DFT results

We ran TASK on r²SCAN geometries on the 3C polytype of SiC (F-43m) in which zinc substitutes for 1.56% of the carbon atoms (7.6×10²⁰ dopants per cm³) (periodically doped with neutral impurities, r2SCAN cell parameters from before doping, excluding SOC) (remark: not checked against measurements) and found that its calculated band centre of the majority-spin Zn p impurity band in the band gap above the VBM is 1.35 eV, its calculated bottom of the majority-spin Zn p level in the gap above the valence band edge is 1.01 eV, its calculated top of the spin-majority Zn p states within the gap relative to the valence band maximum is 1.63 eV, its occupancy f of the majority-spin gap level with Zn p character is 100 % and its majority-spin Zn p gap-level weight on Zn is 29 %.